First-principles data

Within HSE06 on r²SCAN geometries, an O atom (bonded to 1 In, 2 Ga and 1 Zn; 2.63 Å from the defect) at an O vacancy (charge 0; the missing O was bonded to 2 In and 1 Ga; nearest metals In at 1.4 Å, Ga at 1.7 Å, In at 2.2 Å, Ga at 3.7 Å and Ga at 3.7 Å) in a-InGaZnO4 (remark: such values missed their lab check; a learned potential made the glass) is found to have a ¹⁷O QCC (C_Q) of -4.29 MHz.